Computed values

We ran PBEsol ΔSCF on r2SCAN+rVV10 geometries on a surface O atom (bonded to 2 Hf, and to Ta of the adsorbate; 0.2 Å below the adsorbate-free surface's top heavy atom) beside the adsorbed product of the step O-H* + Ta(NMe2)5 → O-Ta(NMe2)4* + HNMe2 on monoclinic HfO2(001) hydroxylated to 7.6 bridged OH groups/nm² (surface coverage 0.95 nm⁻²) (remark: its lab check passed, but had no case like this; the product may have lower forms) and found that its E_B(O 1s) (adsorbate-free surface E_vac = 0, calibrated to one experimental line) is 535.15 eV and its E_B(O 1s) − E_B(substrate O 1s) is -0.26 eV.
When a freestanding 2-nm-diameter nanowire oriented along the [110] direction of MoSi2 (I4/mmm, #139) (longitudinal transport at 300 K, one 106-atom Mo36Si70 unit per period) is calculated with DFT-r2SCAN (remark: not checked against measurements; magnetic here, unlike the bulk, perhaps spuriously; functionals differ widely on its moments; its moments gain little, and may vanish with more k-points; the k-mesh may miscount a channel), the conductance in the ballistic limit is 8.32 G₀, the G_ballistic/A is 0.206 ×10¹⁵ S/m², the (G_bal/A)/(G_bal/A)_bulk is 1.83, the conductivity ratio σ/σ_bulk assuming equal, constant relaxation times is 1.04 and the majority-spin ballistic conductance fraction G_maj/(G_maj + G_min) is 54 %.
We ran harmonic transition-state theory on r2SCAN+rVV10//rev-vdW-DF2 on the reaction Ru(cyclo[CH2CHCHCHCHCH])(CO)3* → Ru(CO)3* + cyclo[CH2CHCHCHCHCH]* on Ru(0001) (remark: the same calculation in rev-vdW-DF2 missed its lab check on barriers; a ligand is bound by another atom than usual; the saddle is mainly another motion than the bond's breaking) and found that its log10(k_rev/s⁻¹) at 300 °C, per site at unit coverages is 2.7.
When an O atom (bonded to 3 In and 1 Zn; 2.99 Å from the defect) at interstitial H (charge -1; as a hydroxyl; nearest metals In at 2.6 Å, In at 2.6 Å, In at 2.8 Å, In at 2.9 Å and Zn at 2.9 Å) in amorphous 10:1:1 indium-gallium-zinc oxide is calculated with LAK on r2SCAN geometries (remark: such values missed their lab check; a learned potential made the glass; metals trap two of the electrons, and in HSE06 such forms are almost never as stable as charge +1; includes a lasting rearrangement of the glass), the ¹⁷O QCC (C_Q) is -2.41 MHz.
We ran DFT-r2SCAN on O hopping between interstitial positions in Ti2AlN (P6_3/mmc, #194) ((001) in-plane diffusion, highest-lying saddle configuration, oxygen neighboured by 2 Al and 1 Ti) and found that its shortest oxygen-aluminum distance is 1.83 Å, its shortest oxygen-titanium distance is 1.95 Å, its distance between the O atom and the closest Al site of the perfect lattice is 1.62 Å and its O jump distance is 1.95 Å.
We ran optB88-vdW//rev-vdW-DF2 on the reaction Mo(PhEt)2(g) + 8 HCOOH(g) → Mo(s) + PhEt(g) + 16 CO(g) + 13 H2(g) (PhEt: ethylbenzene) (remark: this method missed its lab check, putting depositions too far uphill) and found that its electronic energy of reaction is 18.01 eV, its reaction free energy at 200 °C with each gas at 1 bar is 0.46 eV, its reaction free energy at 300 °C with each gas at 1 bar is -2.49 eV and its reaction free energy at 400 °C with each gas at 1 bar is -5.45 eV.
We ran finite-field PBEsol on those unreacted O-H bonds that were held in place (5 per cell) around the step O-H* + HfCp(NMe2)3 → O-Hf(NMe2)3* + CpH on (101)-oriented alpha-cristobalite SiO2 with 4.9 Q3 Si-OH surface sites per nm² (A_cell = 1.6 nm²) (remark: not checked against measurements; each bond is taken as a local mode) and found that its summed IR stretch intensity (before the step, E ⊥ surface) is 35 km/mol.
When W diffusion along the coincidence interface of Ru(0001) with N-terminated TiN(111) (16:13 coincidence cell, rotation angle 13.9°, TiN strained by 0.3% and 0.3%) is calculated with RPBE (remark: the same calculation in r2SCAN missed its lab check; an idealized interface), the migration energy of the substitutional tungsten–ruthenium vacancy complex along [2-1-10] is 2.58 eV and the migration energy of the substitutional tungsten–ruthenium vacancy complex along [01-10] is 2.58 eV.
We ran DFT-PBEsol on tetragonal (P42/nmc) Hf0.5Zr0.5O2 with La on 6.25% of the cation sites, Gd on 6.25% of the cation sites and compensating vacancies on 3.12% of the O sites (stress-free, one quasi-random Hf14Zr14La2Gd2O62 cell) (remark: not checked against measurements; the tetragonal cell is distorted, and is tetragonal only on average) and found that its one third of the trace of the optical dielectric tensor is 5.27.
When an In atom (bonded to 6 O at 2.11 to 2.35 Å) in amorphous 3:2:1 indium-gallium-zinc oxide (pristine, quenched model 6) is calculated with r2SCAN with semicore states (remark: such values missed their lab check, which had only other elements; a learned potential made the glass), the quadrupole coupling constant C_Q of ¹¹⁵In is -231 MHz.
We ran rev-vdW-DF2 on Al(C2H5)2(dmap) adsorbed on Al-terminated NiAl(100) (dmap: 1-dimethylamino-2-propoxide) and found that its shortest aluminum-aluminum bond from adsorbate to surface is 2.48 Å, its shortest C-Al distance (adsorbate C, surface Al) is 2.13 Å, its shortest O-Al distance (adsorbate O, surface Al) is 1.93 Å, its shortest N-Al distance (adsorbate N, surface Al) is 2.23 Å, its largest Al-C bond length inside the adsorbate is 2.37 Å and its longest C–C bond in the adsorbed species is 1.54 Å.
We ran DFT-PBEsol on InP (P63mc) (wurtzite structure, in shear on (0001) along [2-1-10], other stresses relaxed) and found that its true shear stress τ at γ = 21% is 4.51 GPa, its true shear stress τ at γ = 24.5% is 4.85 GPa, its true shear stress τ at γ = 28% is 4.98 GPa, its true shear stress τ at γ = 29.8% is 4.93 GPa and its true shear stress τ at γ = 31.5% is 4.76 GPa.